First-principles data

compound  symmetry  case  functional  remark  result
Mo2O5Cl2  #12  -  HSE06  -  calculated band gap 3.1 eV
BaMg2Si2 (barium magnesium silicide)  #139  (103) facet  r2SCAN  on (103), nearest to Mg and Si  energy barrier for dissociating gaseous NH3 on the surface (r²SCAN) 0.03 eV; energy barrier for NH3 dissociation from the molecularly adsorbed state (r²SCAN) 0.90 eV; ETS(NH3 dissociation, r²SCAN) 0.03 eV; r2SCAN dissociative adsorption energy of NH3 (adjacent fragments) -1.02 eV
LiEuF3 (lithium europium fluoride)  #221  -  r2SCAN  -  ΔEf -3.7 eV atom⁻¹
La2Ir  I4/mcm  (211) surface  PBE  -  workfunction 2.7 eV
Ir/Ru(0001)  -  -  VASP (RPBE)  -  εd -2.23 eV; minimum energy change for swapping with a second-layer atom 0.25 eV; deviation of OH above the scaling line 0.05 eV; overpotential for the oxygen reduction reaction 0.921 V; hydrogen evolution reaction (HER) overpotential 0.07 V
HfCdB (hafnium cadmium boride)  #164  -  r2SCAN  -  net magnetization 0.0 μB/atom
ZnF2 (zinc fluoride)  #225  -  r2SCAN  -  net magnetization 0.0 μB/atom
Ba-Ni-Sn compound BaNiSn3  #107  compare: mixture  RPBE against the same mixture  -  RPBE formation energy with respect to the mixture of competing phases -14 meV atom⁻¹